First-principles data

With DFT (HSE06), we obtain for Mo2O3 (space group R-3c) a band gap of the HSE06 run from which G0W0 starts of 2.80 eV.

With r2SCAN+rVV10, we obtain for Y2Rh3AuHg2 (space group Cmmm) a volume of 18.1 Å³ per atom.

Calculations on NiAl2ZrN4 (space group R3m) with r2SCAN meta-GGA yield an energy of formation of -1.11 eV per atom.

With r2SCAN meta-GGA, we obtain for FeCoNi4 (space group Pmmm) a largest atomic moment of 3.02 μB, a magnetisation of 1.35 T, a size of the spin polarisation at Fermi level of 60 % and a lead of parallel spins over the best other order of 41 meV per magnetic atom.

With r2SCAN meta-GGA, we obtain for Ge3N4 (space group P-3m1) a calculated band gap of 2.71 eV.

Calculations on Mo8O21 (space group C2) with r2SCAN+U yield a density of 4.35 g/cm³ and an energy above competing phases of 68 meV/atom.

Calculations on V3BC2 (space group C2/m) with r2SCAN meta-GGA yield a density of 5.57 g/cm³, an energy above competing phases of 33 meV/atom, a cohesive energy of 6.57 eV/atom and a states at Fermi level of 0.50 per eV per atom.

With r2SCAN meta-GGA, we obtain for Sr2ZnSiS5 (space group P2_1/c) a volume of 23.2 Å³ per atom.

Calculations on Ti3WN4 (space group Pm-3m) with r2SCAN meta-GGA yield a bulk modulus of 322 GPa.

With r2SCAN+rVV10, we obtain for Li2Ba4MgIrO6F6 (space group I4/mmm) a largest atomic moment of 1.10 μB, a magnetisation of 0.00 T and a lead of parallel spins over the best other order of -49 meV per magnetic atom.

Calculations on CoPtGa2Te6 (space group P21/m) with r2SCAN+rVV10 yield a density of 7.06 g/cm³, an energy above competing phases of 24 meV/atom, a cohesive energy of 3.56 eV/atom and a states at Fermi level of 0.21 per eV per atom.

Calculations on AgCd2AlO4 (space group I-42m) with r2SCAN meta-GGA yield a density of 6.14 g/cm³, an energy above competing phases of 92 meV/atom and a cohesive energy of 4.11 eV/atom.

With r2SCAN meta-GGA, we obtain for Cr3Zn3C (space group Fd-3m) a largest atomic moment of 2.31 μB, a magnetisation of 0.00 T, a size of the spin polarisation at Fermi level of 0.00 % and a lead of parallel spins over the best other order of -120 meV per magnetic atom.

Calculations on ThNi2Ir3 (space group P6/mmm) with r2SCAN, from the elastic constants yield a longitudinal sound speed of a polycrystal of 4.81 km/s, a shear sound speed of a polycrystal of 2.47 km/s and a Debye temperature from the elastic constants of 326 K.

With r2SCAN+rVV10, we obtain for AgInO(AsO4) (space group P-1) a volume of 12.9 Å³ per atom.

Calculations on the (010) surface plane of Pb2Ta2O7 (space group Cmc2_1) with r2SCAN meta-GGA yield a surface energy of 0.52 J/m².

With r2SCAN+rVV10, we obtain for Hf2S5 (space group P4_2/nmc) a volume of 17.0 Å³ per atom.

Calculations on YCrNbO6 (space group Pna21) with r2SCAN+U yield a largest atomic moment of 1.68 μB, a magnetisation of 0.23 T and a lead of parallel spins over the best other order of 6 meV per magnetic atom.

With r2SCAN meta-GGA, we obtain for Sc3MgSi (space group Cmce) an energy of formation of -0.34 eV per atom.

Calculations on Y2FeS4 (space group R-3m) with r2SCAN+rVV10 (remark: the magnetic order is undecided) yield a net moment of 0.57 μB per atom.

Calculations on GeRu2O5 (space group C2/c) with r2SCAN meta-GGA yield a density of 7.10 g/cm³, an energy above competing phases of 118 meV/atom and a cohesive energy of 5.07 eV/atom.

With DFT (PBEsol), we obtain for NiRh4In3 (space group Im-3m) (remark: the magnetic order is undecided) a largest atomic moment of 0.43 μB, a magnetisation of 0.00 T, a size of the spin polarisation at Fermi level of 0.00 % and a lead of parallel spins over the best other order of -2 meV per magnetic atom.

Calculations on MnNi6Be3Si2 (space group P4/nmm) with r2SCAN meta-GGA yield an energy of formation of -0.47 eV per atom.

With r2SCAN meta-GGA, we obtain for CoPtBe2 (space group Fm-3m) a density of 11.24 g/cm³, an energy above competing phases of -50 meV/atom, a cohesive energy of 5.06 eV/atom and a states at Fermi level of 0.22 per eV per atom.

With HSE06 hybrid DFT, we obtain for CrGeTe3 (space group Fdd2) a calculated least direct gap of 0.53 eV.

Calculations on BaCoN (space group Cmcm) with r2SCAN meta-GGA yield a bulk modulus of 54 GPa.

Calculations on CrB (space group Pnma) with r2SCAN meta-GGA yield a largest atomic moment of 1.07 μB, a magnetisation of 0.00 T, a size of the spin polarisation at Fermi level of 0.00 % and a lead of parallel spins over the best other order of -20 meV per magnetic atom.

Calculations on the (001) surface plane of RbAu (space group Cmcm) with r2SCAN meta-GGA yield a surface energy of 0.23 J/m².

With r2SCAN meta-GGA, we obtain for MgTaO (space group C2/m) an energy of formation of -1.93 eV per atom.

Calculations on spinel Cu2GeO4 (space group I4_1/amd) with r2SCAN+U yield an energy of formation of -1.23 eV per atom.

With r2SCAN+rVV10, we obtain for Bi2NbO5 (space group P2) a density of 8.06 g/cm³, an energy above competing phases of 123 meV/atom and a cohesive energy of 5.19 eV/atom.

With r2SCAN meta-GGA, we obtain for the (110) surface of LiBeGe14Bi (space group F-43m) a surface energy of 0.95 J/m².